Computed values

Compound & Symmetry & System & Method & Remark & Result \\
\hline
bixbyite indium oxide & No. 206 & Mn_In, C2-symmetric In site, charge +1, 3 unpaired electrons, no free-carrier scattering, 1e20 defects/cm³ & r2SCAN + T-matrix and Boltzmann transport & this method missed its lab check on dopants that give free carriers; leaves out scattering by the defect's spin or reorientation & κ_lat at room temperature with the defects modeled as pure mass disorder 13.1 W/(m·K) \\
diamond-cubic germanium & - & Te_Ge, charge +1, 1 unpaired electron, no free-carrier scattering, 1e20 defects/cm³ & PBEsol (partly with r2SCAN force constants) + T-matrix and Boltzmann transport & the same calculation in r2SCAN missed its lab check on dopants that give free carriers; leaves out scattering by the defect's spin or reorientation; from a small supercell, whose images affect the defect strongly; the host's gap nearly or wholly closes in this functional & κ_lat at room temperature with the defects modeled as pure mass disorder 43.1 W/(m·K); κ_lat at room temperature with the defect modeled as a pure force-constant perturbation 38.3 W/(m·K) \\
β-silicon nitride & - & P_Si, charge -3, P relaxed off the site, like an interstitial beside a vacancy, no free-carrier scattering, 1e20 defects/cm³ & PBEsol (partly with r2SCAN force constants) + T-matrix and Boltzmann transport & the same calculation in r2SCAN missed its lab check on dopants that give free carriers; the defect's scattering is probably a little low; may not be converged in the phonon mesh; this method makes the pure crystal's conductivity far too high & κL (⊥ c, 300 K) 55.8 W/(m·K); κph(300 K) along c 89.9 W/(m·K) \\
C & Fd-3m & interstitial Fe, charge +2, no free-carrier scattering & HSE06 (partly with r2SCAN force constants) + T-matrix and Boltzmann transport & the same calculation in r2SCAN missed its lab check on dopants that give free carriers; from a small supercell, whose images affect the defect strongly & lattice thermal conductivity at room temperature for a defect concentration of 1 × 10¹⁷ cm⁻³ 2560 W/(m·K); lattice thermal conductivity at room temperature for a defect concentration of 1 × 10¹⁸ cm⁻³ 2270 W/(m·K); phononic thermal conductivity at room temperature with 1 × 10¹⁹ defects per cubic centimetre 1240 W/(m·K); κph (T = 300 K, N_def = 1 × 10²⁰ cm⁻³) 327 W/(m·K) \\
alpha-gallium oxide & - & Mg_Ga, charge +1, no free-carrier scattering, 1e20 defects/cm³, averaged over directions & PBEsol (partly with r2SCAN force constants) + T-matrix and Boltzmann transport & the same calculation in r2SCAN missed its lab check on dopants that give free carriers & κ_lat at room temperature with the defects modeled as pure mass disorder 14.9 W/(m·K) \\
zinc-blende InAs & F-43m & Pb on In's site, charge +1, no free-carrier scattering, 1e20 defects/cm³ & PBEsol (partly with r2SCAN force constants) + T-matrix and Boltzmann transport & the same calculation in r2SCAN missed its lab check on dopants that give free carriers; the host's gap nearly or wholly closes in this functional & κ_lat at room temperature with the defects modeled as pure mass disorder 15.1 W/(m·K) \\
α-alumina & - & Fe_i, neutral, 2 unpaired electrons, 1e20 defects/cm³, averaged over directions & r2SCAN + T-matrix and Boltzmann transport & this method missed its lab check; leaves out scattering by the defect's spin or reorientation; may not be converged in the phonon mesh & lattice thermal conductivity κL at room temperature for a boundary mean free path of 20 nm 10.3 W/(m·K); lattice thermal conductivity κL at room temperature for a boundary mean free path of 100 nm 15.3 W/(m·K); lattice thermal conductivity κL at room temperature for a boundary mean free path of 1000 nm 21.4 W/(m·K) \\
monoclinic hafnium oxide & No. 14 & Se_O, threefold O site, neutral, Se relaxed off the site, 1e20 defects/cm³, averaged over directions & HSE06 (partly with r2SCAN force constants) + T-matrix and Boltzmann transport & the same calculation in r2SCAN missed its lab check; the host's anharmonic force constants fit less well than usual & κ_lat at room temperature with the defects modeled as pure mass disorder 12.5 W/(m·K); κ_lat at room temperature with the defect modeled as a pure force-constant perturbation 10.5 W/(m·K) \\